r²SCAN+rVV10 run on amorphous Ge₀.₂₂Te₀.₇₈O₂ (remark: a learned potential made the glass) finished: density = 5.32 g/cm³